First-principles data

We ran hybrid DFT (HSE06) on RbUCl4 (space group C2/c) and found that its sizes of the largest moments within atomic spheres (U) is 2.59 μB.
We ran DFT (r2SCAN) on Ta2CoSi2 (space group C2/m) and found that its elastic constant (C46) is 3.6 GPa.
When BaYCuTe2S (space group Cmcm) is calculated with r²SCAN+rVV10, the bulk modulus is 51 GPa.
We ran DFT (r2SCAN) on YAu8Al4 (space group I4/mmm, tetragonal) and found that its resistivity times mean free path along worst axis is 16.8 ×10⁻¹⁶ Ω m².